DFT results

1. 4H-SiC in P63mc, Be on Si's site next to S on C's site, in its lowest form at each charge: DD-r2SCAN (remark: not checked against measurements) defect relaxation volume in charge state +1 at E_F = E_VBM 7.5 Å3, relaxation volume in charge state +1 with the Fermi level at the conduction band minimum 7.9 Å3, change in formation energy per unit tensile biaxial strain in the (001) plane for charge state +1 with the Fermi level at the valence band maximum -210 meV/%, dE_f/dε for uniaxial stress ∥ [100] (ε > 0 in tension, q = +1, E_F = E_VBM, min. over orientations) -110 meV/%, strain coefficient of the formation energy (tension positive) for uniaxial loading along [100] with free lateral relaxation, most positive over orientations, charge +1, Fermi level at E_V -63 meV/%
2. OsSi in Pm3̄m, #221, unsupported 0.21-nm-thick nanosheet with (110) faces, made, 1 monolayer, 300 K, transport along [001]: r2SCAN (remark: not checked against measurements; magnetic here, unlike the bulk, perhaps spuriously) ballistic conductance per unit width G/W 3.31 G₀/nm, Sharvin conductance per unit area 1.23 ×10¹⁵ S/m², specific ballistic conductance (G/A) divided by its bulk value 2.85, electrical conductivity normalized to the bulk value for the same constant relaxation time 1.60, relative contribution of the majority spin channel to the total ballistic conductance 42 %